| formula | symmetry | case | theory | remark | result |
|---|---|---|---|---|---|
| non-crystalline In–Ga–Zn oxide with [In]:[Ga]:[Zn] = 3:2:1 | - | H atom (neighbours Zn at 1.81 Å (which has 4 O), In at 1.89 Å (4 O); nearest O at 2.38 and 2.52 Å) at interstitial H (charge -1; as H on metal; nearest metals Zn at 1.8 Å, In at 1.9 Å, Ga at 2.9 Å, Zn at 3.1 Å and In at 3.1 Å) | r²SCAN | such values missed their lab check, which had only other elements; a learned potential made the glass; usually not the lowest form at this charge | nuclear quadrupole coupling constant C_Q of ²H 0.062 MHz; η (EFG) 0.02 |
| amorphous InGaZnO4 bearing 6.9 OH groups per square nanometer | - | In atom (bonded to 3 C, and to O of the surface) of intact adsorbed InEt3, coverage = 0.86/nm2 | PBEsol ΔSCF on r²SCAN+rVV10 geometries | its lab check passed, but had no case like this; one small patch, and a learned potential made the glass; the surface is metastable, as it has a lower form | XPS chemical shift of In 3d5/2 from the substrate component -0.55 eV |
| reaction cyclo[CH2CH2CH2CH2CH2]* → cyclo[CH2CH2CH2CH2CH]* + H* on Si-terminated C49-TiSi2(021) (axes a < c < b) | - | - | harmonic transition-state theory on rev-vdW-DF2 | this method missed its lab check on barriers | log10 of the forward rate coefficient in s⁻¹ at 200 °C -0.6; log10 of the forward rate coefficient in s⁻¹ at 300 °C 1.7; log10 of the forward rate coefficient in s⁻¹ at 400 °C 3.2; log10 of the reverse rate constant in s⁻¹ at 300 °C, per site at unit coverages -2.4; reactive sticking coefficient at 300 °C (log10) -10.9 |
| 4H-SiC | P6_3mc | B–O defect pair (B_C–O_i), 4H polytype, charge +1, Cs symmetry, local vibrational mode: the 3rd highest of 4, mainly a stretch of Si-O, in a phonon gap | r²SCAN | its lab check passed, but had no case like this | vibrational frequency in the harmonic approximation 679 cm^-1; harmonic wavenumber after ¹⁶O → ¹⁸O isotopic substitution of the defect's oxygen 674 cm^-1; mode wavenumber in the harmonic approximation (defect B as B-10 rather than B-11) 680 cm^-1; harmonic wavenumber (¹³C in place of ¹²C at a nearby C) 671 cm-1 |
| H interstitial in amorphous In-Ga-O (In:Ga = 1:2) | - | defect charge 0, Ga–H bond of 2.04 Å, H to nearest O 2.29 Å | r²SCAN | a learned potential made the glass | Bader net charge on hydrogen -0.01 e |
| gas-phase reaction Mo(iPr-amd)3 → Mo(iPr-amd)2 + iPr-amd | - | iPr-amd: N,N'-diisopropylacetamidinato | ωB97M(2)//PBE0-D3(BJ) | not checked against measurements | enthalpy of bond dissociation at 298 K 394.6 kJ mol⁻¹ |
| gaseous Ga(acac)2 | - | name: bis(acetylacetonato)gallium | binary-encounter-Bethe (BEB) theory on Hartree-Fock orbitals with an ωB97M-V threshold | not checked against measurements | total electron impact ionisation cross-section at 50 eV 27.4 Å²; total electron impact ionisation cross-section at 70 eV 29.9 Å²; total electron impact ionisation cross-section at 100 eV 29.9 Å²; total electron impact ionisation cross-section at 200 eV 24.7 Å²; total electron impact ionisation cross-section at 500 eV 15.1 Å²; total electron impact ionisation cross-section at 1000 eV 9.34 Å² |
| Si | - | interstitial Ca atom (Ca_i), charge +1, spin 1/2, about C3v symmetry, nucleus: Si with 4 Si at 2.34 to 2.49 Å and 1 Ca at 2.81 Å, 2.81 Å from the atom with the most spin, mean of 3 alike | r²SCAN on HSE06 geometries | probably depends on the cell's size | site spin magnetisation (Voronoi-cell integration) 0.022 electrons |
| amorphous SiC:H with a hydrogen content of 42 at.% (simulation cell Si40C44H60) | - | reaction Si-Si + H2O → Si-OH + H-Si of one molecule with one Si-Si bond, lowest of all such bonds tested | r²SCAN on r²SCAN+rVV10 geometries | the same calculation in r2SCAN+rVV10 missed its lab check on reaction energies; the glass is a bond-switching model | Δ_rE relative to the infinitely separated molecule and glass, negative if exoergic -1.40 eV |
| bare Mo(110) surface | - | ordered monolayer of the carboxylic acid C5H10O2 (R-COOH → RCOO* + ½ H2, R = butyl), molecular coverage 4.09 nm⁻², 2 per periodic cell | rev-vdW-DF2 | this kind of calculation missed its lab check; such tilts were far too large; a carboxylate has bent over, and binds through its carbon too | avg. tail tilt vs. surface normal 51.5 ° |
| non-crystalline In–Ga–Zn oxide with [In]:[Ga]:[Zn] = 1:2:1 | - | O atom (bonded to 1 In and 2 Ga; 3.78 Å from the defect) at an O vacancy holding two H (charge +2; as one H on metal and a hydroxyl; the missing O was bonded to 2 In, 1 Ga and 1 Zn; nearest metals Zn at 2.0 Å, Ga at 2.1 Å, In at 2.5 Å, In at 2.9 Å and Ga at 3.2 Å) | r²SCAN | such values missed their lab check; a learned potential made the glass | ¹⁷O NMR quadrupolar coupling parameter C_Q 5.55 MHz; η (EFG) 0.08 |
| α-cristobalite SiO2(101) with 4.9 × 10¹⁴ F atoms per cm² | - | ligand transfer F* + HI → I* + HF, which hands I to a top Si atom (originally bonded to 3 O and 1 F), surface area of 1.63 nm² per cell | transition-state theory on ωB97M-V//r²SCAN+rVV10 with a CCSD(T) cluster correction | r2SCAN+rVV10 missed its lab check on barriers | log10 of the pseudo-first-order rate constant in s⁻¹ per free site, from the gas at 1 Torr and 150 °C -22.0; log10 of the pseudo-first-order rate constant in s⁻¹ per free site, from the gas at 1 Torr and 250 °C -17.3; log10 of the pseudo-first-order rate constant in s⁻¹ per free site, from the gas at 1 Torr and 350 °C -14.1; log10 of the rate coefficient in s⁻¹ for crossing the activation barrier from the adsorbed state, 150 °C -15.1; log10 of the rate coefficient in s⁻¹ for crossing the activation barrier from the adsorbed state, 250 °C -10.0; log10 of the rate coefficient in s⁻¹ for crossing the activation barrier from the adsorbed state, 350 °C -6.6 |